C-type scandium oxide, Be-for-Sc substitution (BeSc), on the 24d site with 6 O neighbours at a mean 2.12 Å by DFT-HSE06 (remark: a further charge may be stable; not checked against measurements) => highest stable charge state 3 e, lower end of the stable charge-state range -1 e
interstitial H near the interface of pseudomorphic Si on Si0.75Ge0.25(001), 4.1 Å into the Si0.75Ge0.25 from interface 1, bonded to 2 Si at charge +1, bonded to 1 Si at charge -1, Fermi level at the VBM of Si0.75Ge0.25, against H2 molecules by DFT-HSE06 (remark: one site in one model; not checked against measurements) => formation energy, charge state +1 1.01 eV, formation energy, charge state 0 1.73 eV, formation energy, charge state -1 2.06 eV